crystal, space group, theory, remark, ΔEf [eV per atom]
Ba8ZnGa2, "C2/m, monoclinic", PET-MAD-S 1.6 (machine-learned potential), -, -0.22
AgTeCl5F, I4mm, HSE, doubtful: it includes the strain energy of another functional's geometry, -0.65
HfZr2TiS8, "C222, orthorhombic", r²SCAN, -, -1.61
BaTiRhP2, "I-4m2, tetragonal", HSE, doubtful: it includes the strain energy of another functional's geometry, -1.23
Hf3TiSe5Te3, "P3m1, trigonal", rVV10, -, -1.03
HfSb2 (hafnium diantimonide), "I4/mcm, tetragonal", optB88-vdW, doubtful: it includes the strain energy of another functional's geometry, -0.34
Sn2PtS6, "C2/m, monoclinic", vdW-DF-cx, doubtful: it includes the strain energy of another functional's geometry, -0.53
HgAlGaTe2Se2, "P1, triclinic", vdW-DF3-opt1, doubtful: it includes the strain energy of another functional's geometry, -0.42
KSnFBr2, "P21/m, monoclinic", rVV10, -, -1.88
BiSbSSeTe, Pm, r2SCAN+D3(BJ), -, -0.32
Al3BP4, "Cm, monoclinic", PET-MAD-S 1.6 (machine-learned potential), -, -0.50
Y2ScAu, Imm2, GGA-PBEsol, -, -0.43